Computed values

According to DFT-r2SCAN, Ti5V7Ge8C8 in P-3m1 has a formation energy of -0.55 eV atom⁻¹.